With transition-state theory on r2SCAN+rVV10, we obtain for the reaction O-TiBr3* + H2O → O-TiBr2(OH)* + HBr (co-reactant's ligand exchange; following O-H* + TiBr4 → O-TiBr3* + HBr; the grafted Ti is bonded to one O of the surface) on α-cristobalite SiO2(101) slab with 4.9 single Si–OH groups per square nanometer of surface (cell area 1.63 nm²) (remark: this method missed its lab check on barriers; the products lie above the transition state) a log10 surface reaction rate constant (s⁻¹, from the adsorbed state, 400 °C) of 6.5.
Calculations on interstitial Si near the interface of Si4O5N2 on Si(001) (0.3 Å into the amorphous Si4O5N2 from interface 1, bonded to 1 N + 3 Si at charge +2, bonded to 1 O + 2 Si at charge -2, Fermi level at the VBM of Si, against Si) with HISS (remark: one site in one model; includes a wider rearrangement of the stack; the defect moves or rebonds away from this site; not checked against measurements) yield a ΔE_f, charge state -2 of 5.50 eV.